First-principles data

Ba2ZnBiSb in P21/m by r2SCAN+rVV10 => E_hull 39 meV atom⁻¹, cohesive energy (E_coh) 3.26 eV atom⁻¹, D_calc 6.08 g cm⁻³, ΔE_f with SOC -0.963 eV atom⁻¹
monoclinic ZrAgCl6 in #12 by r2SCAN+rVV10 => E_hull 28 meV atom⁻¹, cohesive energy (E_coh) 3.67 eV atom⁻¹, D_calc 3.36 g cm⁻³